crystal & space group & case & method & remark & result \\
\hline
an isolated pair of neutral Co and Sr atoms & - & lowest electronic state found, classical scattering by the repulsive part of the potential, by centre-of-mass energy & scalar-relativistic PBE0 & not checked against measurements & momentum-transfer cross section at 100 eV 3.62 Å²; momentum-transfer cross section at 300 eV 2.34 Å²; momentum-transfer cross section at 1000 eV 1.34 Å²; momentum-transfer cross section at 3000 eV 0.689 Å² \\
HfO2 (polar orthorhombic Pca2₁) doped with Ca on 3.12% of the cation sublattice and charge-balanced by vacancies on 1.56% of O sites & - & (111) thin film, in-plane biaxial strain -2%, one Hf31CaO63 quasirandom supercell, homogeneous ferroelectric switching with the path passing through the tetragonal polymorph & r²SCAN+rVV10 & the tetragonal structure is no minimum here, so the path may pass by others & transition-state cell volume normalised by the number of cation sites 33.02 Å3; theoretical energy gap (at the transition state) 4.33 eV \\
bcc Mo(211) roughened by 0.75 monolayer of its own atoms on random lattice sites & - & averaged over 2 independent structures, in-plane cell area 146 Å² & r2SCAN meta-GGA & not checked against measurements & fraction of reflected electrons with conserved in-plane wavevector 0.41; electron band-switching probability on reflection 0.40 \\
free pair of neutral oxygen atoms & - & spin-polarized (unrestricted), lowest state found & scalar-relativistic MP2 & less sure, as one determinant describes the pair poorly; unlike r2SCAN's & net unpaired electron count at an internuclear distance of 0.5 Å 0.00 \\
tetragonal intermetallic YCu4Al8 & I4/mmm & r2SCAN lattice parameters and atomic positions & PBEsol + Boltzmann transport with a constant mean free path & the same calculation in r2SCAN missed its lab check & apparent carrier density 1/(e·abs(⟨RH⟩)) at 295 K 19.7 ×10²² cm⁻³; μH/λ at 295 K (mean free path λ in nm) 0.184 cm2/V·s \\
hcp Ru(0001) / R-3m CaSi2(11-20) junction & - & bottom-up sequence, lattice matching 32:3 (surface cells), largest strain 1.1%, in-plane rotation of close-packed rows 16° per successive crystal & r2SCAN meta-GGA & this method missed its lab check; an idealized interface; a lower structure may exist & work of adhesion between lower Ru and upper CaSi2 3.07 J/m^2 \\
cubic cadmium telluride (CdTe) & F-43m & intrinsic SF on (111), 2% biaxial tensile strain in the plane & r2SCAN meta-GGA & not checked against measurements & planar fault energy 11.4 mJ/m² \\
monoclinic indium aluminum nitride InAl7N8 & Cm & interstitial C, ordered alloy & r2SCAN meta-GGA & the spin is unsure; a lower state may be missing & number of unpaired electrons (q = +4) 0.0; number of unpaired electrons (q = +2) 0.0; number of unpaired electrons (q = +1) 1; number of unpaired electrons (q = 0) 2; number of unpaired electrons (q = -1) 1; number of unpaired electrons (q = -2) 0.0 \\